Calculated properties

[r2SCAN] CoSc₂O (cobalt scandium oxide) (R3̄m, #166): DOS within ~0.2 eV of EF = 0.697 states/eV per atom, mean Fermi velocity ⟨vF⟩ = 2.972 10⁵ m/s, GH = 62.95 GPa, Young's modulus (Voigt–Reuss–Hill average) = 163.9 GPa, C11 = 229.4 GPa, C12 = 91.19 GPa
[r2SCAN] BaLuAgS₃ (barium lutetium silver sulfide) (Cmcm, #63), (001) biaxial strain, ε∥ = +1%, ε⊥ = 0: average nearest-neighbor distance ⟨dNN⟩ = 2.648 Å, shortest Ag–neighbor distance in the first coordination shell = 2.485 Å, maximum distance from Ag to its first-shell neighbors = 2.536 Å